HSE06 on r2SCAN geometries predicts that an O atom (bonded to 1 Ga and 3 Zn; 3.87 Å from the defect) at an O vacancy holding one H (charge +1; as H on metal; the missing O was bonded to 4 Zn; nearest metals Zn at 1.9 Å, Zn at 2.0 Å, Zn at 2.0 Å, Zn at 2.4 Å and Zn at 3.1 Å) in gallium zinc oxide (amorphous, 1 Ga per 5 Zn) (remark: such values missed their lab check; a learned potential made the glass) has a quadrupole coupling C_Q of ¹⁷O of -2.89 MHz.
LAK on r2SCAN geometries predicts that an O atom (bonded to 1 In and 3 Zn; 3.48 Å from the defect) at an O vacancy holding one H (charge -1; as H on metal; the missing O was bonded to 4 Zn; nearest metals Zn at 1.7 Å, Zn at 1.7 Å, Zn at 1.9 Å, Zn at 2.3 Å and Zn at 3.2 Å) in indium zinc oxide (amorphous, 1 In per 2 Zn) (remark: such values missed their lab check; a learned potential made the glass; it may ionize in a larger cell; metals trap two of the electrons, and in HSE06 such forms are almost never as stable as charge +1) has a quadrupole coupling C_Q of ¹⁷O of 4.52 MHz.
r2SCAN with semicore states predicts that an O atom (bonded to 2 Ga and 1 Zn at 1.83 to 1.94 Å) in amorphous Ga-Zn oxide (Ga:Zn = 2:1) (defect-free, quenched sample 5) (remark: such values missed their lab check; a learned potential made the glass) has a quadrupole coupling C_Q of ¹⁷O of 5.20 MHz.
HSE06 on r2SCAN geometries gives an O atom (bonded to 1 In and 2 Zn; 2.93 Å from the defect) at an O vacancy holding two H (charge 0; as two H on metals; the missing O was bonded to 4 Zn; nearest metals Zn at 1.8 Å, Zn at 2.1 Å, Zn at 2.4 Å, Zn at 2.8 Å and Ga at 3.4 Å) in amorphous In-Ga-Zn-O (In:Ga:Zn = 1:3:6) (remark: such values missed their lab check; a learned potential made the glass) a quadrupole coupling C_Q of ¹⁷O of 4.76 MHz.
HSE06 on r2SCAN geometries predicts that an O atom (bonded to 4 Zn; 3.81 Å from the defect) at an O vacancy (charge 0; the missing O was bonded to 2 In and 2 Zn; nearest metals Zn at 1.8 Å, In at 2.2 Å, In at 2.2 Å, Zn at 2.4 Å and Zn at 3.1 Å) in indium zinc oxide (amorphous, 1 In per 3 Zn) (remark: such values missed their lab check; a learned potential made the glass; it may ionize in a larger cell) has a quadrupole coupling C_Q of ¹⁷O of -1.86 MHz.
HSE06 on r2SCAN geometries predicts that an O atom (bonded to 1 Ga and 2 Zn; 2.95 Å from the defect) at an O vacancy (charge 0; the missing O was bonded to 1 Ga and 2 Zn; nearest metals Zn at 1.6 Å, Zn at 1.6 Å, Ga at 1.6 Å, Zn at 3.3 Å and Zn at 3.4 Å) in gallium zinc oxide (amorphous, 1 Ga per 2 Zn) (remark: such values missed their lab check; a learned potential made the glass; the sign means little, as η is near 1) has a quadrupole coupling C_Q of ¹⁷O of 4.60 MHz.
DFT (r2SCAN) gives an O atom (bonded to 3 In; 3.69 Å from the defect) at interstitial H (charge +1; as a hydroxyl; nearest metals Zn at 2.5 Å, In at 2.7 Å, Zn at 3.0 Å, Zn at 3.1 Å and Ga at 3.4 Å) in low-density a-InGaZnO₄ (ρ = 5.24 g/cm³) (remark: such values missed their lab check; a learned potential made the glass; includes a lasting rearrangement of the glass) a quadrupole coupling C_Q of ¹⁷O of 6.07 MHz and a field-gradient asymmetry η of 0.12.
LAK on r2SCAN geometries gives an O atom (bonded to 1 In and 3 Zn at 1.93 to 2.23 Å) in amorphous In-Zn oxide (In:Zn = 1:5) (defect-free, quenched sample 6) (remark: such values missed their lab check; a learned potential made the glass) a quadrupole coupling C_Q of ¹⁷O of -1.77 MHz.
DFT (r2SCAN) predicts that an O atom (bonded to 3 Ga; 3.01 Å from the defect) at interstitial H (charge +1; as a hydroxyl; nearest metals Ga at 2.4 Å, Ga at 2.4 Å, Ga at 2.4 Å, Ga at 2.5 Å and Ga at 2.9 Å) in gallium zinc oxide (amorphous, 5 Ga per 1 Zn) (remark: such values missed their lab check; a learned potential made the glass) has a quadrupole coupling C_Q of ¹⁷O of 5.58 MHz and a field-gradient asymmetry η of 0.57.
HSE06 on r2SCAN geometries predicts that an O atom (bonded to 1 In, 1 Ga and 2 Zn; to 1 Ga and 2 Zn without the defect; 3.08 Å from the defect) at an O vacancy (charge 0; the missing O was bonded to 1 In, 1 Ga and 1 Zn; nearest metals In at 1.3 Å, Ga at 1.7 Å, Zn at 3.2 Å, In at 3.4 Å and Zn at 3.5 Å) in amorphous In-Ga-Zn-O (In:Ga:Zn = 1:2:1) (remark: such values missed their lab check; a learned potential made the glass; includes a lasting rearrangement of the glass; the sign means little, as η is near 1) has a quadrupole coupling C_Q of ¹⁷O of 4.39 MHz.
HSE06 on r2SCAN geometries predicts that an O atom (bonded to 2 Ga and 1 Zn; 3.68 Å from the defect) at interstitial H (charge +1; as a hydroxyl; nearest metals Ga at 2.4 Å, Ga at 2.4 Å, Zn at 2.5 Å, Zn at 2.6 Å and Zn at 2.9 Å) in gallium zinc oxide (amorphous, 1 Ga per 1 Zn) (remark: such values missed their lab check; a learned potential made the glass) has a quadrupole coupling C_Q of ¹⁷O of 5.76 MHz.
HSE06 on r2SCAN geometries predicts that an O atom (bonded to 1 In, 1 Ga and 1 Zn; 2.70 Å from the defect) at an O vacancy holding one H (charge -1; as H on metal; the missing O was bonded to 2 In and 1 Ga; nearest metals In at 1.6 Å, Ga at 2.4 Å, In at 2.4 Å, Ga at 2.8 Å and Zn at 3.1 Å) in amorphous In-Ga-Zn-O (In:Ga:Zn = 2:3:1) (remark: such values missed their lab check; a learned potential made the glass; metals trap two of the electrons, and in HSE06 such forms are almost never as stable as charge +1) has a quadrupole coupling C_Q of ¹⁷O of 5.55 MHz.
HSE06 on r2SCAN geometries gives an O atom (bonded to 2 Ga and 2 Zn; 3.90 Å from the defect) at an O vacancy (charge 0; the missing O was bonded to 2 In and 1 Zn; nearest metals In at 1.9 Å, Zn at 2.3 Å, Zn at 2.6 Å, In at 2.7 Å and Zn at 3.2 Å) in amorphous In-Ga-Zn-O (In:Ga:Zn = 2:1:2) (remark: such values missed their lab check; a learned potential made the glass; it may ionize in a larger cell) a quadrupole coupling C_Q of ¹⁷O of 1.81 MHz.
DFT (r2SCAN) gives an O atom (bonded to 2 Ga and 1 Zn; 3.82 Å from the defect) at an O vacancy (charge 0; the missing O was bonded to 1 In, 2 Ga and 1 Zn; nearest metals In at 1.6 Å, Ga at 2.0 Å, Zn at 2.1 Å, Ga at 2.2 Å and Zn at 3.6 Å) in amorphous In-Ga-Zn-O (In:Ga:Zn = 1:3:2) (remark: such values missed their lab check; a learned potential made the glass) a quadrupole coupling C_Q of ¹⁷O of 6.07 MHz and a field-gradient asymmetry η of 0.52.
LAK on r2SCAN geometries gives an O atom (bonded to 3 Ga; 3.58 Å from the defect) at interstitial H (charge +1; as a hydroxyl; nearest metals Ga at 2.3 Å, Ga at 2.7 Å, In at 2.7 Å, Ga at 2.8 Å and Ga at 2.9 Å) in amorphous In-Ga oxide (In:Ga = 1:2) (remark: such values missed their lab check; a learned potential made the glass; includes a lasting rearrangement of the glass) a quadrupole coupling C_Q of ¹⁷O of -4.83 MHz.
DFT (r2SCAN) predicts that an O atom (bonded to 1 In and 2 Ga; 3.32 Å from the defect) at interstitial H (charge -1; as a hydroxyl; nearest metals Ga at 2.6 Å, In at 2.7 Å, In at 2.7 Å, In at 2.8 Å and Ga at 3.0 Å) in indium gallium oxide (amorphous, 2 In per 1 Ga) (remark: such values missed their lab check; a learned potential made the glass; it may ionize in a larger cell; metals trap two of the electrons, and in HSE06 such forms are almost never as stable as charge +1) has a quadrupole coupling C_Q of ¹⁷O of 5.99 MHz and a field-gradient asymmetry η of 0.50.